crystal	symmetry	system	theory	valence band maximum below the vacuum level [eV]
Ga$_{2}$PAs	#156	(11$\bar{2}$0) slab, 3.9 Å slab	revPBE	5.4